{"compound": "Cs2UI4Br2", "space_group": "P-1, #2", "method": "r2SCAN+U", "average Bader volume per Cs atom [Å^3]": 42.5, "average Bader volume per U atom [Å^3]": 21.2, "average Bader volume per I atom [Å^3]": 54.0, "average Bader volume per Br atom [Å^3]": 42.6}
{"compound": "Ba2Eu2BiSbO", "space_group": "I4mm, #107", "method": "r2SCAN+rVV10", "average Bader volume per Ba atom [Å^3]": 30.7, "average Bader volume per Eu atom [Å^3]": 20.8, "average Bader volume per Bi atom [Å^3]": 53.6, "average Bader volume per Sb atom [Å^3]": 52.0, "average Bader volume per O atom [Å^3]": 15.7}